With HSE06 hybrid DFT, we obtain for Zn2SnGeAs4 (space group Pc) (2 + 2 superlattice) (remark: doubtful: a label or description may not fit the structure that was computed) an average distance d_avg from Sn to the 4 nearest atoms of 2.593 Å and an average distance d_avg from Ge to the 4 nearest atoms of 2.464 Å.